Calculated properties

According to r2SCAN+rVV10, 1L-WS2/TiS2 has an ideal work of separation (unrelaxed) of 0.281 J m⁻², a vertical distance between the monolayer and the surface of 3.32 Å, a WF of the contact of 5.95 eV and a vacuum level shift on adding the 2D layer of -0.219 eV.

According to r2SCAN+rVV10 with HSE06 band edges, F-43m InSb(111)A on P63/mmc MoTe2(0001) has a valence-band edge of InSb above that of MoTe2 of 0.867 eV and a conduction-band edge of InSb above that of MoTe2 of -0.253 eV.

According to r2SCAN+rVV10, V (110)/Al-ended Ti2AlN (0001) has an interfacial cleavage energy of 3.98 J m⁻², a work of adhesion W_ad (at most 2γ_metal) of 3.98 J m⁻², a Young's contact angle of 68.9 deg and an interface distance d_int of 2.18 Å.

According to r2SCAN+rVV10 with HSE06 band edges, cubic CdSe (110)/cubic K2S (111), fit 4 has a valence-band edge of CdSe above that of K2S of -0.173 eV and a conduction-band edge of CdSe above that of K2S of -2.14 eV.

According to r2SCAN+rVV10 with HSE06 band edges, tetragonal HfGeO4 (001)/tetragonal HgCdTe2 (001) [zincblende (100)] has a valence-band edge of HfGeO4 above that of HgCdTe2 of -3.94 eV and a conduction-band edge of HfGeO4 above that of HgCdTe2 of 1.87 eV.

At the r2SCAN+rVV10 with HSE06 band edges level, a cubic Pb (111) contact on rhombohedral Te4O9 (0001) (remark: this method failed a lab check: a barrier's change between two metals on one substrate) shows a Schottky barrier height for electrons of 0.272 eV and a Schottky barrier height for holes of 3.35 eV.

At the r2SCAN+rVV10 with HSE06 band edges level, tetragonal CuBS2 (101)/cubic Lu2O3 (110) shows a valence-band edge of CuBS2 above that of Lu2O3 of 2.17 eV and a conduction-band edge of CuBS2 above that of Lu2O3 of -0.814 eV.

At the r2SCAN+rVV10 with HSE06 band edges level, cubic CdSe (100)/cubic SrTiO3 (100) shows a valence-band edge of CdSe above that of SrTiO3 of 0.756 eV and a conduction-band edge of CdSe above that of SrTiO3 of -1.19 eV.

At the r2SCAN+rVV10 level, tetragonal Cu2CdSnTe4 (101) on an orthorhombic GeSe (001) substrate shows a work of separation (WoS) of 0.431 J m⁻², a shortest interatomic distance across the interface of 2.65 Å and a dipole potential step across the interface of 0.352 eV.

At the r2SCAN meta-GGA level, PtSi on Ga2AsP (110) shows a specific interface energy γ_i of 0.805 J m⁻².

According to r2SCAN+rVV10, Cmcm ZrSi(001) on R-3m Ge4As2Te7(0001) (remark: this method failed a lab check: work of separation) has a work of separation (WoS) of 1.14 J m⁻².

According to r2SCAN meta-GGA, Ti solute in Al at 800 K has a solute misfit volume of 0.867 Å^3.